Calculated properties

Mo9O26 (P2/c)
functional: r2SCAN+U, with faces that a learned potential relaxed and DFT didn't
5 nm particle formation energy from slabs optimized with a machine learning potential rather than DFT: -1.839 eV atom⁻¹

NdCo4Sn6 (I-42m, no. 121), face: (0 0 1)
functional: r2SCAN+rVV10, with faces that a learned potential relaxed and DFT didn't
5 nm particle formation energy from slabs optimized with a machine learning potential rather than DFT: 0.016 eV atom⁻¹